DFT results

SevenNet-l3i5 (machine-learned potential) run on Hf3Mn3Ru4Ir2 (space group P4/mmm) finished: volume = 15.8 Å³/atom